## solid CB4F6O (SMILES [O+]#C[B-](B(F)F)(B(F)F)B(F)F), molecular crystal, space group P21/c, Z = 8 in the primitive cell
rev-vdW-DF2 results
mean distance between bonded boron and fluorine atoms: 1.342 Å
mean distance between bonded boron and carbon atoms: 1.497 Å
mean B-B bond length: 1.703 Å
shortest F···B contact between neighbouring molecules: 2.81 Å
shortest F···C contact between neighbouring molecules: 2.85 Å
shortest F···O contact between neighbouring molecules: 2.80 Å